rev-vdW-DF2 run on H-terminated Si(110) (apart from the reaction site), band of the Si-H stretch of SiH bonded to three Si (2 modes per cell) at the reacting site after the step PH3(g) → PH2* + H* (at two bonded surface atoms (bare Ge and bare Ge)), 1.3 nm² cell (remark: not checked against measurements; the product may have lower forms) finished: infrared intensity (per cell, field normal to the surface) = 17 km/mol
r²SCAN+rVV10 run on α-cristobalite SiO2(101) with 4.9 single silanols per nm², band of the symmetric C-H stretch of CH3 bonded to Si (2 modes per cell) at the reacting site after the step O-H* + SiMe3(OEt) → O-SiMe2(OEt)* + CH4, 1.6 nm² cell (remark: not checked against measurements; the product may have lower forms) finished: infrared intensity (per cell, field normal to the surface) = 3.9 km/mol
r²SCAN+rVV10 run on bixbyite Y2O3(111) hydroxylated to 3.1 bridging OH groups per nm², band of the symmetric Mo-O stretch of O bonded to Mo and Y (one mode per cell) at the reacting site after the step O-H* + MoO2Cl2 → O-MoO2Cl* + HCl, 1.9 nm² cell (remark: not checked against measurements; the product may have lower forms) finished: infrared intensity (per cell, field normal to the surface) = 87 km/mol
rev-vdW-DF2 run on fully OH-covered Si-face 4H-SiC(0001) surface (one OH on each surface Si), band of the Si-O stretch of OH bonded to Hf and Si (2 modes per cell) at the reacting site after the step O-H* + HfCl4 → O-HfCl3* + HCl, 1.0 nm² cell (remark: not checked against measurements; an idealized termination; the product may have lower forms) finished: infrared intensity (per cell, field normal to the surface) = 23 km/mol
rev-vdW-DF2 run on bare Mo(110), band of the rock of NH2 bonded to two Mo (one mode per cell) at the reacting site after the step NH3 → NH2* + H* (NH3 dissociates at a bond to H), 1.1 nm² cell (remark: not checked against measurements; the product may have lower forms) finished: infrared intensity (per cell, field normal to the surface) = 0.0 km/mol
rev-vdW-DF2 run on pristine Cu(100) slab, band of the antisymmetric Cu-N stretch of N bonded to two C and two Cu (mixed with the skeletal bend at N bonded to two C and two Cu; one mode per cell) at the reacting site after the step SiMe3(NMe2) → SiMe3* + NMe2*, 1.0 nm² cell (remark: not checked against measurements; the product may have lower forms) finished: infrared intensity (per cell, field normal to the surface) = 0.0 km/mol
r²SCAN+rVV10 run on pristine Rh(111) slab, band of the Al-Cl stretch of Cl bonded to Al and Rh (one mode per cell) at the reacting site after the step AlCl3 → AlCl2* + Cl*, 1.0 nm² cell (remark: not checked against measurements; the product may have lower forms) finished: infrared intensity (per cell, field normal to the surface) = 7.7 km/mol
PBEsol run on pristine Ir(111) slab, band of the antisymmetric deformation of CH3 bonded to N (the higher in wavenumber of 2 such; 2 modes per cell) at the reacting site before the step SiMe3* → SiMe2* + Me* (earlier: SiMe3(NMe2) dissociates at its bond to NMe2), 1.0 nm² cell (remark: not checked against measurements) finished: infrared intensity (per cell, field normal to the surface) = 1.2 km/mol
PBEsol run on clean 2×1-reconstructed Ge(001) surface, band of the rock of CH3 bonded to Si (mixed with the wag of SiH2 bonded to C and Ge; 2 modes per cell) at the reacting site after the step SiH3CH3(g) → SiH2CH3* + H* (at the two atoms of one dimer (bare Ge and bare Ge)), 2.6 nm² cell (remark: not checked against measurements; the product may have lower forms) finished: infrared intensity (per cell, field normal to the surface) = 100 km/mol
PBEsol run on uncovered InP(110), band of the umbrella of CH3 bonded to N (mixed with the antisymmetric deformation of CH3 bonded to Si; 2 modes per cell) at the reacting site after the step SiMe3(NMe2) → SiMe3* + NMe2*, 1.5 nm² cell (remark: not checked against measurements; the product may have lower forms; rough, from few k-points) finished: infrared intensity (per cell, summed over both in-plane directions) = 8.4 km/mol
PBEsol run on (10-10) surface of β-Si3N4 bearing 4.5 NH2 and 4.5 NH per square nanometer, band of the rock of NH2 bonded to Si (the lower in wavenumber of 2 such; one mode per cell) at the reacting site after the step N-H* + Hf(NMe2)4 → N-Hf(NMe2)3* + HNMe2, 1.3 nm² cell (remark: not checked against measurements; the product may have lower forms) finished: infrared intensity (per cell, field normal to the surface) = 2.5 km/mol
PBEsol run on pristine Ru(0001) slab, band of the rock of CH3 bonded to N (mixed with the antisymmetric deformation of CH3 bonded to N; the highest in wavenumber of 4 such; 5 modes per cell) at the reacting site after the step Ta(NMe2)5 → Ta(NMe2)4* + NMe2*, 1.0 nm² cell (remark: not checked against measurements; another conformer than in r2SCAN+rVV10; the product may have lower forms) finished: infrared intensity (per cell, field normal to the surface) = 19 km/mol